DFT results

With r²SCAN+D3(BJ)+SOC, we obtain for neutral V_Mg (8-fold site) in Mg3La4Zn (P4/mmm, no. 123) (32-atom cell, chemical potentials of the pure elements) (remark: doubtful: it includes the strain energy of another functional's geometry) a formation energy of 1.42 eV.

Calculations on In3GaBP2As3 (C2, no. 5) with MACE-MPA-0 (machine-learned potential) yield a shear modulus (Hill average) of 27.77 GPa, a Young's modulus (Hill average) of 72.84 GPa, a highest zone-centre vibration of the computed cell of 416.0 cm⁻¹, an energy of mixing from In3Ga2P2As3 and In3B2P2As3 in the Imm2 structure of 2.402 meV/atom, a Poisson's ratio (Hill average) of 0.312 and a Vickers hardness (empirical estimate) of 4.193 GPa.

Calculations on As substituting for Se (site 8 of 9) in VPt4SSe9 (P3m1) (1 in 27) with r²SCAN+D3(BJ) yield a lattice constant a of 3.694 Å, a lattice constant c of 26.06 Å, a mean distance from the doped site to its 3 nearest neighbours of 2.461 Å and a change in volume per atom of -0.725 %.

With HSE, we obtain for the Ga2BAs2Sb (1 0 0) surface (Imm2, no. 44) (3.9-Å-thick slab) a calculated smallest direct gap of 2.210 eV.

Calculations on a neutral Sc interstitial in Sc2Ga2GeO8 (C2/m) (26-atom cell, from the pure elements) with PET-OMat-S+D3(BJ) (machine-learned potential) yield a formation energy of -1.74 eV.

With r²SCAN+SOC, we obtain for the SrAgTeF (1 0 0) surface (P4/nmm, no. 129) (10.7-Å-thick slab) an ionization energy of 3.37 eV.

Calculations on Na_K in RbKMg2H6 (P4/mmm, no. 123) (1 in every 4 substituted) with r²SCAN yield a substitution energy of 0.49 eV.

With HSE, we obtain for a film, in (010) orientation, of IrRhAl4 (film thickness ~7 Å, plane indexed on the ordered lattice, Co replacing the outermost Al atoms) a net magnetic moment of 0.73 μB/atom.